Simulation summary

Within r2SCAN+rVV10, one Si atom on defective freestanding ML 1H-WS₂ (single S vacancy in the top plane) (at the penetration transition state) (remark: bonds of the sheet break open) is found to have an elevation above the sheet's mid-plane of -0.71 Å, a q_Bader(Si) of 1.31 e, an atomic magnetic moment of Si, integrated over the PAW sphere of 0.00 μ_B, a minimum interatomic distance d_min between guest silicon and the sheet's sulfur of 2.03 Å, a minimum interatomic distance d_min between guest silicon and the sheet's tungsten of 2.22 Å and a maximum atomic displacement in the sheet of 0.90 Å.
one Sr atom on a free-standing trigonal-prismatic (1H) NbS₂ monolayer missing one S atom from its upper face (adsorption site on approach from below) was studied in rev-vdW-DF2 (remark: the same calculation in r2SCAN+rVV10 missed its lab check), where its atom height above the monolayer mid-plane equals -3.25 Å.
Within r2SCAN+rVV10, lone lead adatom on suspended monolayer 1H-MoS₂ with one oxygen dopant replacing an S atom of the upper face (adsorption site on approach from below) (remark: this method missed its lab check) is found to have an atom height above the monolayer mid-plane of -4.26 Å.